First-principles data

| Crystal | Symmetry | System | observed | Theory | Remark | Result |
|---|---|---|---|---|---|---|
| ordered ZnS0.8Se0.2 | I-4m2, No. 119 | -2.4% biaxial strain in the (001) plane | - | mBJ | doubtful | hole conductivity effective mass (directional harmonic mean) 0.570 mₑ |
| HfCoNiSi2 | I-4m2 | - | - | DFT-PBE | - | magnetization M 0.16 μ_B/atom |
| Hf2NbTi5Si8 | Pmm2, No. 25 | - | - | MACE-MPA-0 (machine-learned potential) | without LO-TO splitting | highest phonon wavenumber at q = 0 (without LO–TO splitting) 369 cm-1 |
| ordered Sn0.0625Ge0.0625Si0.875 | P-42m, No. 111 | - | - | PET-OMat-S (machine-learned potential) | - | atomic volume 21.4 Å^3/atom |
| Mo4S5Se3 | P3m1 | -1.2% biaxial strain in the (0001) plane | - | PBE+D3(BJ) | - | relative change in the (0001) interplanar spacing 0.451 % |
| LiHgSnSb2 | P-4m2, No. 115 | - | - | PET-OMat-S (machine-learned potential) | - | elastic stiffness constant C11 24.48 GPa; elastic stiffness constant C12 49.34 GPa; elastic stiffness constant C13 23.68 GPa; elastic stiffness constant C33 27.54 GPa; elastic stiffness constant C44 7.38 GPa |
| ordered In0.5Ga0.5Se | P-3m1, No. 164 | - | - | PET-OMAD-S+D3(BJ) (machine-learned potential) | - | K_0 36 GPa |
| Pt3Cd3Ga2 | Pmm2, No. 25 | - | - | PET-MAD-S 1.6 (machine-learned potential) | - | atomic volume 17.6 Å^3/atom |
| β-Si3N4 | P6_3/m, No. 176 | started as P63/m | bulk modulus 225 GPa (β, ceramic, sintered with 2 wt% Al2O3 and 6 wt% Y2O3, over 99.5% dense) | DFT (LDA) | - | K_0 246 GPa |
| TaMo3CN | Cm | +1.5% biaxial strain in the (001) plane | - | DFT-r2SCAN | - | longest C–X distance (X = first-shell neighbor) 2.178 Å; relative change in the (001) interplanar spacing -1.644 % |
| ordered W0.5Mo0.5PAs | Cm, No. 8 | - | - | DFT-PBEsol | - | shortest bond length from W to its first coordination sphere 2.465 Å; longest W–X distance (X = first-shell neighbor) 2.586 Å |
| TiMoN2 | P-6m2, No. 187 | - | - | DFT-PBE | - | formation energy per atom -0.97 eV per atom |